First-principles data

harmonic transition-state theory on r2SCAN+rVV10//rev-vdW-DF2 run on dissociation of adsorbed Mo(NH)Br3 into adsorbed MoNBr3 and H on Mo/N-terminated β-Mo2N(001) (remark: the same calculation in rev-vdW-DF2 missed its lab check on barriers; the program warned about an electronic state) finished: 200 °C forward rate constant, log10(k/s⁻¹) = 3.7, 300 °C forward rate constant, log10(k/s⁻¹) = 5.4, 400 °C forward rate constant, log10(k/s⁻¹) = 6.5
transition-state theory on ωB97M-V//r2SCAN+rVV10 run on amorphous SiO2 with 4.1 OH per nm², reaction O-H* + Hf(OiPr)4 → O-Hf(OiPr)3* + iPrOH (Hf(OiPr)4 = tetraisopropoxohafnium) at a full inhibitor layer of bis(dimethylamino)dimethylsilane (bound by SiMe2(NMe2)2 + H* → SiC4H12N* + C2H7N; 2.1 per nm²), less one molecule per cell,, 1.45 nm² cell, gas at 10 Pa (remark: not checked against measurements; one patch of a glass that a learned potential made; the reference layer relaxed to a lower form; the separated products may be too high; the slab has a lower form; with estimated vibrations) finished: activation energy from the local Arrhenius slope for gaseous product desorption at 250 °C = 0.93 eV, base-10 logarithm of the product desorption rate constant in s⁻¹ at 250 °C = 8.7